{"formula": "diamond cubic silicon", "case": "Cᵢ-Fᵢ complex, charge 0, spin 1/2, about Cs symmetry, nucleus: Si with 1 C at 1.87 Å and 3 Si at 2.32 to 2.47 Å, 1.87 Å from the atom with the most spin", "xc": "DD-PBE0 on HSE06 geometries", "remark": "sensitive to the k-mesh", "Voronoi atomic spin population ρ [electrons]": 0.016}
{"formula": "β-silicon nitride", "sg": "P6₃/m, #176", "case": "Feᵢ, charge 0, spin 1, about S6 symmetry, nucleus: Si with 4 N at 1.73 to 1.74 Å, 5.76 Å from the atom with the most spin, mean of 6 alike", "xc": "r2SCAN on HSE06 geometries", "Voronoi atomic spin population ρ [electrons]": -0.001}
{"formula": "4H-silicon carbide", "case": "Cu_Si, 4H polytype, charge -1, spin 1, on the hexagonal site of Si, about C3v symmetry, nucleus: Si with 4 C at 1.84 to 1.90 Å, 3.14 Å from the atom with the most spin, mean of 3 alike", "xc": "DFT-HSE06", "remark": "not fully relaxed", "Voronoi atomic spin population ρ [electrons]": 0.002, "atomic s spin population ρs (PAW sphere) [electrons]": -0.002, "p-projected spin magnetization within the atom's PAW sphere [electrons]": -0.004, "d-orbital spin population in the atom's PAW sphere [electrons]": 0.005}
{"formula": "ferroelectric orthorhombic hafnium oxide", "case": "Oᵢ, charge -1, spin 1/2, about C1 symmetry, nucleus: Hf with 8 O at 2.06 to 2.49 Å, 2.1 Å from the atom with the most spin", "xc": "DFT-HSE06", "remark": "this charge is never the stable one; the electron may be partly the host's own", "Voronoi atomic spin population ρ [electrons]": -0.013, "atomic s spin population ρs (PAW sphere) [electrons]": -0.001, "p-projected spin magnetization within the atom's PAW sphere [electrons]": -0.001, "d-orbital spin population in the atom's PAW sphere [electrons]": -0.013}
{"formula": "α-quartz silica", "case": "Pt_Si, charge +1, spin 1/2, about C2 symmetry, nucleus: Pt with 4 O at 1.83 to 1.89 Å, part of the defect and with the most spin", "xc": "DFT-HSE06", "remark": "the ground state is unsure", "Voronoi atomic spin population ρ [electrons]": 0.418, "atomic s spin population ρs (PAW sphere) [electrons]": -0.003, "p-projected spin magnetization within the atom's PAW sphere [electrons]": 0.016, "d-orbital spin population in the atom's PAW sphere [electrons]": 0.356}
{"formula": "monoclinic InGaZnO₄ (IGZO)", "sg": "P2/m, #10", "case": "Zn_Ga-Zn_Ga complex, Ga and Zn ordered in rows, charge +1, spin 3/2, about Cs symmetry, nucleus: Ga with 5 O at 1.84 to 2.15 Å, 3.97 Å from the atom with the most spin, mean of 2 alike", "xc": "DD-PBE0 on HSE06 geometries", "Voronoi atomic spin population ρ [electrons]": -0.010}
{"formula": "wurtzite ZnO", "sg": "P63mc", "case": "Ag on Zn's site, charge +1, spin 1, about Cs symmetry, nucleus: Ag with 4 O at 2.08 to 2.13 Å, part of the defect and with the most spin", "xc": "DD-PBE0 on HSE06 geometries", "Voronoi atomic spin population ρ [electrons]": 0.603}
{"formula": "m-zirconia", "case": "Zrᵢ, charge +1, spin 1/2, about C1 symmetry, nucleus: Zr with 7 O at 2.05 to 2.28 Å, 5.32 Å from the atom with the most spin", "xc": "PBEsol on HSE06 geometries", "Voronoi atomic spin population ρ [electrons]": 0.007}